Formula & Space group & Case & Method & Remark & Result \\
\hline
tetragonal WMoCuAl5 & P4/mmm & Co_Cu, site fraction 1/4 & GGA-PBE & - & mean density of states in a window of roughly ±0.4 eV centred on E$_{F}$ 0.286 states/eV per atom; spin polarization around the Fermi energy -35.26 %; net magnetic moment of the simulation cell (spin only) 2.14 μB; maximum local spin moment 1.656 μB \\
Bi$_{2}$Al$_{3}$V$_{3}$Sb & C2, no. 5 & - & AM05 & - & mean density of states in a window of roughly ±0.4 eV centred on E$_{F}$ 0.663 states/eV per atom; spin polarization around the Fermi energy 9.16 %; maximum local spin moment 0.465 μB \\
TaWS2Se2 & P-6m2 & - & optB88-vdW & - & mean density of states in a window of roughly ±0.4 eV centred on E$_{F}$ 0.355 states/eV per atom \\
Mo3Al2C & P4132 & neutral Mo vacancy, 24-atom cell & GGA-PBEsol & - & mean density of states in a window of roughly ±0.4 eV centred on E$_{F}$ 0.549 states/eV per atom \\
TiN & - & substitutional molybdenum on the titanium site, 1 of 16 replaced & GGA-PBEsol & - & mean density of states in a window of roughly ±0.4 eV centred on E$_{F}$ 0.409 states/eV per atom \\
Sn$_{2}$Si$_{3}$Ge$_{5}$ & Cm, no. 8 & substitutional indium on the tin site (site 2 of 2), 1 of 6 replaced & GGA-PBE & - & mean density of states in a window of roughly ±0.4 eV centred on E$_{F}$ 0.107 states/eV per atom \\
Ru$_{3}$LaSi$_{2}$ & P6/mmm, no. 191 & - & GGA-PBEsol & - & mean density of states in a window of roughly ±0.4 eV centred on E$_{F}$ 0.841 states/eV per atom \\
Hf3CN2 & P2/m & - & LAK & - & mean density of states in a window of roughly ±0.4 eV centred on E$_{F}$ 0.234 states/eV per atom \\
Ti$_{2}$SiGe & P$\bar{6}$m2, no. 187 & neutral silicon-site vacancy, 36-atom host supercell & TPSS & - & mean density of states in a window of roughly ±0.4 eV centred on E$_{F}$ 0.646 states/eV per atom \\
IrPt & P4/mmm & - & r²SCAN & - & mean density of states in a window of roughly ±0.4 eV centred on E$_{F}$ 1.301 states/eV per atom; direction-averaged ω$_{p}$ 8.471 eV; free-carrier plasma energy in the ab plane 8.277 eV; c-axis Drude plasma frequency 8.848 eV; ⟨ρλ⟩ (orientational average) 4.070 10⁻¹⁶ Ω m²; basal-plane resistivity scaling figure of merit (ρ$_{0λ}$) 4.315 10⁻¹⁶ Ω m² \\
Cu & - & - & r²SCAN & doubtful & mean density of states in a window of roughly ±0.4 eV centred on E$_{F}$ 0.282 states/eV per atom \\
PbSnTa$_{6}$ & Pm$\bar{3}$, no. 200 & - & LAK & doubtful: the average over energy may be far from the value at the Fermi level itself, and can even change the other way & mean density of states in a window of roughly ±0.4 eV centred on E$_{F}$ 0.778 states/eV per atom \\
PtNi2Cu2Al5 & P3m1 & neutral Ni interstitial, 30-atom cell & GGA-PBE & - & mean density of states in a window of roughly ±0.4 eV centred on E$_{F}$ 0.327 states/eV per atom \\
CuAl & P$\bar{6}$m2, no. 187 & substitutional lithium on the copper site, 1 of 18 replaced & r²SCAN & doubtful & mean density of states in a window of roughly ±0.4 eV centred on E$_{F}$ 0.208 states/eV per atom \\
NbP & P$\bar{6}$m2, no. 187 & - & GGA-PBEsol & - & mean density of states in a window of roughly ±0.4 eV centred on E$_{F}$ 0.301 states/eV per atom \\
WTaS$_{3}$Se & P3m1, no. 156 & substitutional niobium on the tantalum site, dopant: Nb, 25% & r²SCAN & - & mean density of states in a window of roughly ±0.4 eV centred on E$_{F}$ 0.334 states/eV per atom \\